DFT results

With optB88-vdW//r2SCAN+rVV10, we obtain for the reaction N-H* + MoCl5 → N-MoCl4* + HCl at a full inhibitor layer of benzoic acid (bound by PhCOOH + NH2* → C7H5O2* + NH3; 4.3 per nm²) on amorphous Si3N4 with 4.3 NH2 and 4.3 NH per nm² (1.16 nm² cell) (remark: not checked against measurements; its edge-sharing tetrahedra may be unusually reactive; one patch of a glass that a learned potential made; the by-product is still bonded; the slab has a lower form) a reaction energy (from the separated reactants to an intermediate that still holds the by-product) of 1.50 eV.
Calculations on the surface reaction MoF₆_ads → MoF₅_ads + F_ads on single-crystal Mo(110) with optB88-vdW//rev-vdW-DF2 (remark: this method puts whole depositions too far uphill; an adsorbed state has a lower form, perhaps behind a barrier) yield a reaction energy (each species adsorbed separately) of -1.82 eV.
With RPBE//rev-vdW-DF2, we obtain for the reaction Al(N(CH3)2)3Br* → Al(N(CH3)2)3* + Br* on Al-terminated Al3Ta(110) (remark: this method puts whole depositions too far uphill) a reaction energy (each species adsorbed separately) of -0.67 eV.
With r2SCAN+rVV10//rev-vdW-DF2, we obtain for the reaction Ru(cymene)* → Ru(cyclo[C(CH(CH3)2)CHCHC(CH2)CHCH])* + H* on Ru(0001) (cymene: p-cymene) (remark: this method puts whole depositions too far uphill) a reaction energy (each species adsorbed separately) of -0.64 eV.
Calculations on the reaction Mo(CO)6 → Mo(CO)5* + CO at a full inhibitor layer of (dimethylamino)trimethylsilane (bound by SiMe3(NMe2) + H* → SiC3H9* + C2H7N; 2.7 per nm²) on amorphous Al₂O₃ with 7.2 OH/nm² (1.11 nm² supercell) with HSE06-D3(BJ)//r2SCAN+rVV10 (remark: not checked against measurements; one patch of a glass that a learned potential made; the slab has a lower form) yield a reaction energy (from the separated reactants to the adsorbed products) of 1.51 eV.
With rev-vdW-DF2, we obtain for the surface reaction CH₃CH(CH₂)OH_ads → CH₃C(CH₂)OH_ads + H_ads on single-crystal Cu(111) (remark: not checked against measurements) a reaction energy (each species adsorbed separately) of -0.09 eV.
Calculations on the reaction CH* → C* + H* on Mo/Si-terminated tetragonal MoSi2(110) with optB88-vdW//rev-vdW-DF2 (remark: not checked against measurements) yield a reaction energy (each species adsorbed separately) of 0.86 eV.
Calculations on the dissociation of adsorbed AlCl₂F into adsorbed AlCl₂ and F on the Al/Rh-terminated RhAl(110) surface with rev-vdW-DF2 (remark: this method puts whole depositions too far uphill) yield a reaction energy (each species adsorbed separately) of 0.63 eV.
Calculations on the reaction CHNH2* → CNH2* + H* on Si-terminated TaSi2(10-12) with r2SCAN+rVV10//rev-vdW-DF2 (remark: not checked against measurements; the surface itself rearranges) yield a reaction energy (each species adsorbed separately) of -0.03 eV.
With rev-vdW-DF2, we obtain for the surface reaction CH₃NC(CH₃)NC_ads → CH₂NC(CH₃)NC_ads + H_ads on single-crystal Rh(111) (remark: not checked against measurements) a reaction energy (each species adsorbed separately) of -0.20 eV.
With rev-vdW-DF2//r2SCAN+rVV10, we obtain for the reaction Ru(tmm)(CO)3 → C7H5O3Ru* + H* (by C-H scission; Ru(tmm)(CO)3 = tricarbonyl(trimethylenemethane)ruthenium) at a full inhibitor layer of aniline (bound by aniline → C6H6N* + ½ H2; 2.0 per nm²) on bare Co(0001) (1.47 nm² cell) (remark: not checked against measurements; the inhibitors move aside, over an unknown barrier) a reaction energy (from the separated reactants to the adsorbed products) of -1.90 eV.
Calculations on Ta(NH₃)Cl₅* → Ta(HCl)(NH₂)Cl₄* on the N-terminated ε-TaN(10-11) surface with RPBE//rev-vdW-DF2 (remark: this method puts whole depositions too far uphill) yield a reaction energy (each species adsorbed separately) of 2.24 eV.